DFT results

- PdNiGeSi in Pmc21, -1.2% uniaxial strain along [100]: DFT-PBE density of states within about 0.2 eV of the Fermi level 0.253 states/eV per atom
- Mn-Co-Fe compound MnCoFe6 in Pmm2, orthorhombic, at 4 GPa: DFT-PBE density of states within about 0.2 eV of the Fermi level 1.251 states/eV per atom
- Ti2VTa2C5 in R-3m, -1.5% biaxial strain in the (0001) plane: DFT-PBEsol (remark: doubtful: the k-mesh, or the interpolation on it, may be too coarse) density of states within about 0.2 eV of the Fermi level 0.319 states/eV per atom
- CoGeNi3Si3 in Pm, monoclinic, +3% biaxial strain in the (010) plane, other dimensions held: DFT-PBEsol density of states within about 0.2 eV of the Fermi level 0.315 states/eV per atom, energy relative to the unstrained cell 23.94 meV/atom, mean in-plane stress, positive in tension 9.950 GPa
- Ge2Si2VW in P4mm, tetragonal: DFT-PBE density of states within about 0.2 eV of the Fermi level 0.337 states/eV per atom
- AuS2Sb in R3m, rhombohedral: DFT-PBEsol density of states within about 0.2 eV of the Fermi level 0.207 states/eV per atom, mean Fermi velocity 4.424 10⁵ m/s
- Ti3Co3Ge2Si in P-6, at 12 GPa: DFT-PBEsol density of states within about 0.2 eV of the Fermi level 0.719 states/eV per atom
- HfS3SeW in P3m1, trigonal: DFT (LDA) density of states within about 0.2 eV of the Fermi level 0.262 states/eV per atom
- Ta-Mo-Co-Ni compound TaMoCo3Ni3 in Pm, monoclinic: DFT-PBEsol density of states within about 0.2 eV of the Fermi level 0.735 states/eV per atom
- Zr4CBi4 in I4/mmm: LAK density of states within about 0.2 eV of the Fermi level 0.579 states/eV per atom
- iron nickel silicide (FeNi3Si2) in P-3m1, trigonal, at 6 GPa: WC density of states within about 0.2 eV of the Fermi level 0.569 states/eV per atom, spin polarisation near the Fermi level -12.97 %, largest spin moment on one atom 0.738 μB
- ordered Ta0.5Nb0.5C in R-3m, rhombohedral, +1.5% uniaxial strain along [0001]: DFT-r2SCAN density of states within about 0.2 eV of the Fermi level 0.329 states/eV per atom, mean Fermi velocity 7.673 10⁵ m/s, energy relative to the unstrained cell 3.573 meV/atom, uniaxial stress, positive in tension 6.889 GPa